Ca4ZnAg intermetallic (#97)
functional: PET-OMat-S (machine-learned potential)
remark: doubtful: the cell and its end members may not have kept one structure
energy of mixing from Ca2Ag and Ca2Zn in the I4/mcm structure: 6.168 meV/atom